Calculated properties

RPBE gives Co2PtNi [P4/mmm] a lowest zone-centre optic mode frequency (negative when imaginary) of 130.3 1/cm.
DFT (PBE) predicts that trigonal Ti<sub>2</sub>Mo<sub>2</sub>CN<sub>3</sub> [No. 156] (-1.5% strain applied along the [0001] axis) has a strain-induced change in total energy of 4.596 meV/atom and an axial stress under uniaxial loading (tensile positive) of -9.532 GPa.
MACE-MPA-0+D3(BJ) (machine-learned potential) gives tetragonal La<sub>2</sub>ZnPbO<sub>6</sub> [No. 123] a lowest zone-centre optic mode frequency (negative when imaginary) of -202.2 1/cm.
revTPSS gives tetragonal KCuNbN<sub>2</sub> [No. 115] ((100) biaxial strain, ε = +1.6%) a density of states N(E) averaged over approximately E<sub>F</sub> ± 0.2 eV of 0.534 states/eV per atom.
PET-OMAD-S (machine-learned potential) gives Ga7N4P3 [R3m] (+1% uniaxial strain along [0001]) an average volume per atom of 15 Å³ per atom.
DFT (PBEsol) gives a sheet of InGaTe2 (remark: doubtful) an electron effective mass m* of 0.12 m_e.
HSE03 predicts that hexagonal SnC [No. 186] (-1.5% strain applied along the [1-100] axis) has a theoretical electronic band gap of 1.6 eV.
MACE-MPA-0 (machine-learned potential) gives monoclinic BiGaO<sub>3</sub> [No. 12] an average volume per atom of 15 Å³ per atom.
PW91 predicts that Cu3In [P-3m1] (remark: doubtful) has a density of states N(E) averaged over approximately E<sub>F</sub> ± 0.2 eV of 0.310 states/eV per atom.
DFT (PBE) gives Cs2SnBr6 [Fm-3m] a theoretical lowest direct bandgap of 1.455 eV.
WC predicts that hcp Hf [No. 194] has a density of states N(E) averaged over approximately E<sub>F</sub> ± 0.2 eV of 0.820 states/eV per atom.
PET-OMat-S (machine-learned potential) predicts that monoclinic NbNiGe<sub>2</sub>Si<sub>2</sub> [No. 5] has an average volume per atom of 15 Å³ per atom.